{"compound": "cubic zinc selenide", "system": "N substituting for Se (N_Se), defect charge -1, concentration 1e20 cm⁻³, carrier-phonon scattering not included", "method": "HSE06 (partly with r2SCAN force constants) + T-matrix and Boltzmann transport", "remark": "the same calculation in r2SCAN missed its lab check on dopants that give free carriers; the defect's scattering is probably a little low", "phonon thermal conductivity at 200 K [W/m·K]": 20.9, "phonon thermal conductivity at 400 K [W/m·K]": 10.6, "phonon thermal conductivity at 600 K [W/m·K]": 6.78}